Within HSE06 hybrid DFT, ceria (cerium(IV) oxide) is found to have a calculated band gap of 3.60 eV. When it is measured, the band gap is 3.2 eV (cubic).